DFT results

At the rVV10 level, Ti₃TaSe₆Te₂ (#10) shows a formation energy from the elements of -0.88 eV atom⁻¹.
According to PET-OMAD-S+D3(BJ) (machine-learned potential), the copper gallium bromide CuGaBr₄ (#82) has a cell volume per atom of 25.8 Å^3/atom.